Relaxed structures from a DFT study of MoO2Cl2 adsorbed on Mo(321) precovered with 5.4 Al per nm²

They can include metastable forms and reference structures, such as a clean host or a free molecule. Learned potentials proposed many of the starting structures, and made any amorphous part.

A slab (Al6Cl2Mo67O2), relaxed in rev-vdW-DF2 with the first 30 atoms held:
77
Lattice="9.9571 0 0 -1.9914 11.1768 0 0 0 25" pbc="T T F"
Mo 0 0 6
Mo 7.966 1.863 6
Mo 5.974 3.726 6
Mo 3.983 5.588 6
Mo 1.991 7.451 6
Mo 0 9.314 6
Mo 2.987 0.532 6.841
Mo 0.996 2.395 6.841
Mo 8.961 4.258 6.841
Mo 6.97 6.121 6.841
Mo 4.978 7.983 6.841
Mo 2.987 9.846 6.841
Mo 5.974 1.065 7.683
Mo 3.983 2.927 7.683
Mo 1.991 4.79 7.683
Mo 0 6.653 7.683
Mo 7.966 8.516 7.683
Mo 5.974 10.379 7.683
Mo 8.961 1.597 8.525
Mo 6.97 3.46 8.525
Mo 4.978 5.322 8.525
Mo 2.987 7.185 8.525
Mo 0.996 9.048 8.525
Mo -0.996 10.911 8.525
Mo 3.983 0.266 9.366
Mo 1.991 2.129 9.366
Mo 0 3.992 9.366
Mo 7.966 5.854 9.366
Mo 5.974 7.717 9.366
Mo 3.983 9.58 9.366
Mo 6.975 0.8 10.195
Mo 4.983 2.665 10.204
Mo 2.991 4.518 10.204
Mo 0.991 6.379 10.198
Mo -0.986 8.246 10.191
Mo 6.975 10.111 10.199
Mo 4.009 6.913 11.021
Mo 0.047 1.322 11.055
Mo 8.009 3.183 11.06
Mo 6.02 5.048 11.074
Mo 2.044 8.779 11.056
Mo 0.051 10.646 11.056
Mo 3.021 1.831 11.898
Mo 1.007 3.712 11.922
Mo -0.979 5.574 11.948
Mo 6.991 7.438 11.888
Mo 5.021 9.278 11.904
Mo 3.032 11.142 11.897
Mo 7.951 0.511 12.682
Mo 5.955 2.394 12.689
Mo 3.957 4.288 12.731
Mo 1.996 6.137 12.696
Mo 0.002 8.004 12.655
Mo 7.955 9.84 12.676
Mo 5.051 6.657 13.544
Mo 1.014 1.026 13.581
Mo 8.994 2.901 13.573
Mo 6.978 4.726 13.579
Mo 3.063 8.518 13.558
Mo 1.042 10.382 13.575
Mo 4.024 1.575 14.28
Mo 1.984 3.466 14.276
Mo 4.067 10.94 14.311
Mo 0.059 5.348 14.383
Mo 8.068 7.277 14.38
Mo 6.043 9.02 14.476
Al 0.928 8.013 15.142
Al 8.792 0.473 15.186
Al 6.811 2.387 15.226
Al -1.119 9.826 15.183
Al 2.789 6.13 15.259
Al 4.476 3.967 15.424
O 6.288 4.134 15.788
Mo 6.036 6.208 15.909
O 4.12 5.531 16.358
Cl 8.446 6.121 16.551
Cl 5.485 8.376 16.854

A slab (Al6Cl2Mo67O2), relaxed in rev-vdW-DF2 with the first 30 atoms held:
77
Lattice="9.9571 0 0 -1.9914 11.1768 0 0 0 25" pbc="T T F"
Mo 0 0 6
Mo 7.966 1.863 6
Mo 5.974 3.726 6
Mo 3.983 5.588 6
Mo 1.991 7.451 6
Mo 0 9.314 6
Mo 2.987 0.532 6.841
Mo 0.996 2.395 6.841
Mo 8.961 4.258 6.841
Mo 6.97 6.121 6.841
Mo 4.978 7.983 6.841
Mo 2.987 9.846 6.841
Mo 5.974 1.065 7.683
Mo 3.983 2.927 7.683
Mo 1.991 4.79 7.683
Mo 0 6.653 7.683
Mo 7.966 8.516 7.683
Mo 5.974 10.379 7.683
Mo 8.961 1.597 8.525
Mo 6.97 3.46 8.525
Mo 4.978 5.322 8.525
Mo 2.987 7.185 8.525
Mo 0.996 9.048 8.525
Mo -0.996 10.911 8.525
Mo 3.983 0.266 9.366
Mo 1.991 2.129 9.366
Mo 0 3.992 9.366
Mo 7.966 5.854 9.366
Mo 5.974 7.717 9.366
Mo 3.983 9.58 9.366
Mo 6.976 0.793 10.196
Mo 4.985 2.666 10.192
Mo 2.994 4.523 10.197
Mo 0.994 6.381 10.206
Mo -0.989 8.244 10.201
Mo 6.976 10.107 10.195
Mo 4.018 6.914 11.04
Mo 0.054 1.323 11.051
Mo 8.014 3.191 11.053
Mo 6.015 5.041 11.05
Mo 2.035 8.772 11.068
Mo 0.051 10.633 11.055
Mo 3.038 1.824 11.886
Mo 1.024 3.692 11.905
Mo -0.986 5.588 11.918
Mo 7.006 7.445 11.934
Mo 4.994 9.28 11.929
Mo 3.021 11.129 11.899
Mo 7.952 0.547 12.674
Mo 5.96 2.376 12.669
Mo 3.958 4.251 12.719
Mo 1.981 6.132 12.704
Mo -0.011 7.999 12.702
Mo 7.963 9.853 12.671
Mo 5.003 6.601 13.521
Mo 1.055 1.048 13.558
Mo 8.973 2.912 13.565
Mo 6.998 4.738 13.579
Mo 3.011 8.476 13.624
Mo 1.046 10.374 13.573
Mo 1.999 3.398 14.248
Mo 4.069 1.608 14.322
Mo 0.024 5.36 14.308
Mo 6.033 9.126 14.347
Mo 4.042 11.021 14.37
Mo 7.974 7.153 14.474
Al 8.903 0.582 15.14
Al 6.792 2.383 15.214
Al 0.779 7.909 15.243
Al -1.117 9.804 15.165
Al 4.815 4.227 15.277
Al 2.517 5.792 15.389
O 2.575 7.644 15.776
Mo 4.68 7.4 15.87
O 4.042 5.491 16.372
Cl 4.789 9.777 16.52
Cl 6.908 6.875 16.782
